Calculated properties

[SevenNet-0 (machine-learned potential)] HfZrNb3CN4 (space group Imm2): atomic volume = 11.6 Å³/atom
[DFT-PBEsol] rock-salt LaS(001) surface, 14.5 Å film: surface formation energy = 0.64 J m-2
[DFT-PBE] CuAl2-type NiTa2(101) surface, 9.6 Å film: surface formation energy = 2.71 J m-2
[PBEsol+D3(BJ)] BaSbCl (space group Cc), (010) surface, 5.3 Å film (remark: doubtful: the gap is so narrow that the bands may be crossed or inverted): calculated minimum direct band gap = 0.039 eV